{"formula": "orthorhombic niobium dioxide bromide", "sg": "Pnma, #62", "xc": "r²SCAN+rVV10", "in-plane conduction-band effective mass [m_0]": 0.51, "me* (DOS) [m_0]": 1.1, "effective density of states in the conduction band at 300 K [cm^-3]": 2.8e+19, "energy difference between the first and second conduction bands [eV]": 0.00, "hole effective mass mp* [m_0]": 2.1, "in-plane effective mass of holes [m_0]": 1.7}
{"formula": "InSnS2Br", "sg": "P21/m", "xc": "r²SCAN+rVV10", "in-plane conduction-band effective mass [m_0]": 0.35, "me* (DOS) [m_0]": 1.1, "effective density of states in the conduction band at 300 K [cm^-3]": 2.8e+19, "energy difference between the first and second conduction bands [eV]": 0.80, "hole effective mass mp* [m_0]": 1.7, "in-plane effective mass of holes [m_0]": 1.4}
{"formula": "monoclinic AgBr₂Cl₆", "sg": "C2/c, #15", "xc": "r²SCAN+rVV10", "in-plane conduction-band effective mass [m_0]": 39, "me* (DOS) [m_0]": 8.5, "effective density of states in the conduction band at 300 K [cm^-3]": 6.2e+20, "energy separation to the next conduction band of the same spin [eV]": 0.00, "hole effective mass mp* [m_0]": 6.6, "in-plane effective mass of holes [m_0]": 6.2}
{"formula": "orthorhombic PdGeS₃", "sg": "Cmc2₁, #36", "xc": "r²SCAN+rVV10", "in-plane conduction-band effective mass [m_0]": 1.1, "me* (DOS) [m_0]": 5.2, "effective density of states in the conduction band at 300 K [cm^-3]": 3e+20, "energy difference between the first and second conduction bands [eV]": 0.00, "hole effective mass mp* [m_0]": 1.3, "in-plane effective mass of holes [m_0]": 1.9}
{"formula": "triclinic C₅H₉CdClN₂S₃", "sg": "P1̄, #2", "xc": "r²SCAN+rVV10", "in-plane conduction-band effective mass [m_0]": 3.5, "me* (DOS) [m_0]": 5.3, "effective density of states in the conduction band at 300 K [cm^-3]": 3e+20, "energy difference between the first and second conduction bands [eV]": 0.26, "hole effective mass mp* [m_0]": 6.5, "in-plane effective mass of holes [m_0]": 6.0}
{"formula": "monoclinic iron(II) iodide", "sg": "C2/m, #12", "xc": "r²SCAN+U+rVV10", "in-plane conduction-band effective mass [m_0]": 1.6, "me* (DOS) [m_0]": 4.3, "effective density of states in the conduction band at 300 K [cm^-3]": 2.3e+20, "energy separation to the next conduction band of the same spin [eV]": 0.27, "hole effective mass mp* [m_0]": 1.1, "in-plane effective mass of holes [m_0]": 0.81}
{"formula": "monoclinic TmBiCl₆", "sg": "C2, #5", "xc": "r²SCAN+rVV10", "in-plane conduction-band effective mass [m_0]": 3.7, "me* (DOS) [m_0]": 6.1, "effective density of states in the conduction band at 300 K [cm^-3]": 3.8e+20, "energy difference between the first and second conduction bands [eV]": 0.25, "hole effective mass mp* [m_0]": 3.3, "in-plane effective mass of holes [m_0]": 3.4}
{"formula": "monoclinic ZrSn₂Cl₈", "sg": "C2/m, #12", "xc": "r²SCAN+rVV10", "in-plane conduction-band effective mass [m_0]": 1.7, "me* (DOS) [m_0]": 2.5, "effective density of states in the conduction band at 300 K [cm^-3]": 1e+20, "energy difference between the first and second conduction bands [eV]": 0.43, "hole effective mass mp* [m_0]": 1.3, "in-plane effective mass of holes [m_0]": 1.4}
{"formula": "monoclinic Sr(SeH)Br", "sg": "C2/m, #12", "xc": "r²SCAN+rVV10", "in-plane conduction-band effective mass [m_0]": 0.59, "me* (DOS) [m_0]": 0.89, "effective density of states in the conduction band at 300 K [cm^-3]": 2.1e+19, "energy difference between the first and second conduction bands [eV]": 0.73, "hole effective mass mp* [m_0]": 3.6, "in-plane effective mass of holes [m_0]": 2.6}
{"formula": "PoS2", "sg": "C2/m", "xc": "r²SCAN+rVV10", "in-plane conduction-band effective mass [m_0]": 0.40, "me* (DOS) [m_0]": 1.4, "effective density of states in the conduction band at 300 K [cm^-3]": 4.2e+19, "energy difference between the first and second conduction bands [eV]": 0.45, "hole effective mass mp* [m_0]": 0.35, "in-plane effective mass of holes [m_0]": 0.26}
{"formula": "triclinic PuSe₂IBr", "sg": "P1̄, #2", "xc": "r²SCAN+rVV10", "in-plane conduction-band effective mass [m_0]": 28, "me* (DOS) [m_0]": 15, "effective density of states in the conduction band at 300 K [cm^-3]": 1.4e+21, "energy separation to the next conduction band of the same spin [eV]": 0.00, "hole effective mass mp* [m_0]": 19, "in-plane effective mass of holes [m_0]": 14}
{"formula": "monoclinic Sn(SO₄)₂·2H₂O", "sg": "P2₁/c, #14", "xc": "r²SCAN+rVV10", "in-plane conduction-band effective mass [m_0]": 0.85, "me* (DOS) [m_0]": 0.84, "effective density of states in the conduction band at 300 K [cm^-3]": 1.9e+19, "energy difference between the first and second conduction bands [eV]": 0.75, "hole effective mass mp* [m_0]": 7.4, "in-plane effective mass of holes [m_0]": 6.0}
{"formula": "IrI2Br", "sg": "C2/m", "xc": "r²SCAN+rVV10", "in-plane conduction-band effective mass [m_0]": 1.1, "me* (DOS) [m_0]": 1.6, "effective density of states in the conduction band at 300 K [cm^-3]": 5.2e+19, "energy difference between the first and second conduction bands [eV]": 0.26, "hole effective mass mp* [m_0]": 2.2, "in-plane effective mass of holes [m_0]": 1.9}
{"formula": "monoclinic Sr(SH)Cl", "sg": "C2/m, #12", "xc": "r²SCAN+rVV10", "in-plane conduction-band effective mass [m_0]": 0.82, "me* (DOS) [m_0]": 2.1, "effective density of states in the conduction band at 300 K [cm^-3]": 7.5e+19, "energy difference between the first and second conduction bands [eV]": 0.72, "hole effective mass mp* [m_0]": 4.8, "in-plane effective mass of holes [m_0]": 3.8}
{"formula": "triclinic AuZrF₆", "sg": "P1̄, #2", "xc": "r²SCAN+rVV10", "in-plane conduction-band effective mass [m_0]": 22, "me* (DOS) [m_0]": 23, "effective density of states in the conduction band at 300 K [cm^-3]": 2.7e+21, "energy separation to the next conduction band of the same spin [eV]": 2.40, "hole effective mass mp* [m_0]": 38, "in-plane effective mass of holes [m_0]": 28}
{"formula": "LuTeAt", "sg": "Pmmn", "xc": "r²SCAN+rVV10", "in-plane conduction-band effective mass [m_0]": 0.51, "me* (DOS) [m_0]": 1.4, "effective density of states in the conduction band at 300 K [cm^-3]": 4.4e+19, "energy difference between the first and second conduction bands [eV]": 0.00, "hole effective mass mp* [m_0]": 0.43, "in-plane effective mass of holes [m_0]": 0.30}
{"formula": "monoclinic C₁₂H₁₄N₄O₄Zn", "sg": "C2/c, #15", "xc": "r²SCAN+rVV10", "in-plane conduction-band effective mass [m_0]": 5.9, "me* (DOS) [m_0]": 5.1, "effective density of states in the conduction band at 300 K [cm^-3]": 2.9e+20, "energy difference between the first and second conduction bands [eV]": 0.02, "hole effective mass mp* [m_0]": 14, "in-plane effective mass of holes [m_0]": 9.3}
{"formula": "triclinic CuICl", "sg": "P1̄, #2", "xc": "r²SCAN+rVV10", "in-plane conduction-band effective mass [m_0]": 1.2, "me* (DOS) [m_0]": 4.9, "effective density of states in the conduction band at 300 K [cm^-3]": 2.7e+20, "energy separation to the next conduction band of the same spin [eV]": 0.10, "hole effective mass mp* [m_0]": 2.4, "in-plane effective mass of holes [m_0]": 2.9}
{"formula": "monoclinic copper sulfate", "sg": "P2₁/m, #11", "xc": "r²SCAN+rVV10", "in-plane conduction-band effective mass [m_0]": 15, "me* (DOS) [m_0]": 25, "effective density of states in the conduction band at 300 K [cm^-3]": 3.2e+21, "energy separation to the next conduction band of the same spin [eV]": 0.00, "hole effective mass mp* [m_0]": 7.6, "in-plane effective mass of holes [m_0]": 5.7}
{"formula": "SnP2O6", "sg": "P21/c", "xc": "r²SCAN+rVV10", "in-plane conduction-band effective mass [m_0]": 1.7, "me* (DOS) [m_0]": 2.6, "effective density of states in the conduction band at 300 K [cm^-3]": 1e+20, "energy difference between the first and second conduction bands [eV]": 0.00, "hole effective mass mp* [m_0]": 5.0, "in-plane effective mass of holes [m_0]": 4.3}
{"formula": "monoclinic indium telluride chloride", "sg": "P2₁/c, #14", "xc": "r²SCAN+rVV10", "in-plane conduction-band effective mass [m_0]": 1.1, "me* (DOS) [m_0]": 2.6, "effective density of states in the conduction band at 300 K [cm^-3]": 1e+20, "energy difference between the first and second conduction bands [eV]": 0.00, "hole effective mass mp* [m_0]": 1.2, "in-plane effective mass of holes [m_0]": 0.81}
{"formula": "C18H28FeN14O2Se2", "sg": "P-1", "xc": "r²SCAN+rVV10", "in-plane conduction-band effective mass [m_0]": 8.4, "me* (DOS) [m_0]": 7.0, "effective density of states in the conduction band at 300 K [cm^-3]": 4.6e+20, "energy difference between the first and second conduction bands [eV]": 0.00, "hole effective mass mp* [m_0]": 5.7, "in-plane effective mass of holes [m_0]": 24}
{"formula": "C10H18Cu2N4O10", "sg": "P-1", "xc": "r²SCAN+rVV10", "in-plane conduction-band effective mass [m_0]": 16, "me* (DOS) [m_0]": 10, "effective density of states in the conduction band at 300 K [cm^-3]": 8.4e+20, "energy separation to the next conduction band of the same spin [eV]": 0.00, "energy offset to the CBM of the other spin channel [eV]": 0.80, "hole effective mass mp* [m_0]": 9.4}
{"formula": "monoclinic molybdenum oxytrifluoride", "sg": "Cm, #8", "xc": "r²SCAN+U+rVV10", "in-plane conduction-band effective mass [m_0]": 4.8, "me* (DOS) [m_0]": 11, "effective density of states in the conduction band at 300 K [cm^-3]": 9.2e+20, "energy separation to the next conduction band of the same spin [eV]": 0.22, "hole effective mass mp* [m_0]": 8.7, "in-plane effective mass of holes [m_0]": 6.0}
{"formula": "monoclinic Al₄(P₂S₆)₃", "sg": "C2, #5", "xc": "r²SCAN+rVV10", "in-plane conduction-band effective mass [m_0]": 0.51, "me* (DOS) [m_0]": 1.6, "effective density of states in the conduction band at 300 K [cm^-3]": 5e+19, "energy difference between the first and second conduction bands [eV]": 0.01, "hole effective mass mp* [m_0]": 1.4, "in-plane effective mass of holes [m_0]": 0.96}
{"formula": "orthorhombic AgClO₄·H₂O", "sg": "Pbca, #61", "xc": "r²SCAN+rVV10", "in-plane conduction-band effective mass [m_0]": 0.54, "me* (DOS) [m_0]": 0.55, "effective density of states in the conduction band at 300 K [cm^-3]": 1e+19, "energy difference between the first and second conduction bands [eV]": 0.67, "hole effective mass mp* [m_0]": 9.6, "in-plane effective mass of holes [m_0]": 6.9}
{"formula": "monoclinic LaPuNI₂Br", "sg": "C2/m, #12", "xc": "r²SCAN+rVV10", "in-plane conduction-band effective mass [m_0]": 30, "me* (DOS) [m_0]": 15, "effective density of states in the conduction band at 300 K [cm^-3]": 1.4e+21, "energy separation to the next conduction band of the same spin [eV]": 0.00, "hole effective mass mp* [m_0]": 18, "in-plane effective mass of holes [m_0]": 12}
{"formula": "orthorhombic Ra(H₂S)(SH)₂", "sg": "Pmc2₁, #26", "xc": "r²SCAN+rVV10", "in-plane conduction-band effective mass [m_0]": 0.47, "me* (DOS) [m_0]": 0.53, "effective density of states in the conduction band at 300 K [cm^-3]": 9.6e+18, "energy difference between the first and second conduction bands [eV]": 0.22, "hole effective mass mp* [m_0]": 3.8, "in-plane effective mass of holes [m_0]": 3.8}
{"formula": "monoclinic Ca₂MgCl₆", "sg": "C2/m, #12", "xc": "r²SCAN+rVV10", "in-plane conduction-band effective mass [m_0]": 0.93, "me* (DOS) [m_0]": 1.9, "effective density of states in the conduction band at 300 K [cm^-3]": 6.7e+19, "energy difference between the first and second conduction bands [eV]": 0.17, "hole effective mass mp* [m_0]": 1.7, "in-plane effective mass of holes [m_0]": 4.1}
{"formula": "monoclinic Mn₂FeI₆", "sg": "C2/m, #12", "xc": "r²SCAN+U+rVV10", "in-plane conduction-band effective mass [m_0]": 11, "me* (DOS) [m_0]": 7.5, "effective density of states in the conduction band at 300 K [cm^-3]": 5.2e+20, "energy separation to the next conduction band of the same spin [eV]": 0.11, "hole effective mass mp* [m_0]": 1.9, "in-plane effective mass of holes [m_0]": 1.5}
{"formula": "monoclinic HfSe₂S", "sg": "P2₁/m, #11", "xc": "r²SCAN+rVV10", "in-plane conduction-band effective mass [m_0]": 0.21, "me* (DOS) [m_0]": 1.5, "effective density of states in the conduction band at 300 K [cm^-3]": 4.5e+19, "energy difference between the first and second conduction bands [eV]": 0.14, "hole effective mass mp* [m_0]": 1.1, "in-plane effective mass of holes [m_0]": 0.73}
{"formula": "monoclinic Ge(SO₄)₂·2H₂O", "sg": "P2₁/c, #14", "xc": "r²SCAN+rVV10", "in-plane conduction-band effective mass [m_0]": 0.86, "me* (DOS) [m_0]": 0.85, "effective density of states in the conduction band at 300 K [cm^-3]": 2e+19, "energy difference between the first and second conduction bands [eV]": 0.77, "hole effective mass mp* [m_0]": 7.5, "in-plane effective mass of holes [m_0]": 5.8}